DFT results

crystal  symmetry  theory  volume [Å³/atom]
TlVF3  P6_3mc  r2SCAN+U  17.1